Calculated properties

Calculations on P on N's site in Ta3N5 in Cmcm (on the 8f site with 4 Ta neighbours at a mean 2.12 Å) with DD-RSH-CAM yield a distance from the P atom to its nearest neighbour, N (charge +2) of 1.75 Å and a displacement of the P atom from the lattice site (charge +2) of 2.23 Å.